First-principles data

## (101) face of alpha-cristobalite SiO₂ carrying 4.9 hydroxyls per square nanometre as single silanols, O atom (in C4H13N2O3Si; bonded to O and C) of the adsorbed product of the step O-SiH(NMe2)2* + O3 → O-SiH(NMe2)(NMeCH2-OOOH)* (earlier: SiH(NMe2)3 binds at O-H and loses NMe2 as HNMe2), adsorbed at an areal density of 0.61/nm²
r²SCAN ΔSCF on r²SCAN+rVV10 geometries results
remark: not checked against measurements; the product may have lower forms
O 1s XPS shift, initial-state part (ref. O bonded to O in O₃ gas): -1.07 eV